Calculated properties

## Ru2Al3 [I4/mmm], dissolved Hf, rich limits set by the pure elements or spontaneous vacancies, ignoring other compounds
optB86b-vdW on r2SCAN geometries results
remark: the same calculation in r2SCAN missed its lab check; this route is in doubt
Ru-rich equilibrium activation enthalpy of diffusion via V_Ru, with its most stable site as the zero of energy: 8.01 eV
activation energy for Al-vacancy-mediated diffusion at equilibrium under Ru-rich conditions, referenced to the most stable site: 3.20 eV
activation energy for Ru-vacancy-mediated diffusion at equilibrium under Al-rich conditions, referenced to the most stable site: 3.55 eV
Al-rich equilibrium activation enthalpy of diffusion via V_Al, with its most stable site as the zero of energy: 4.31 eV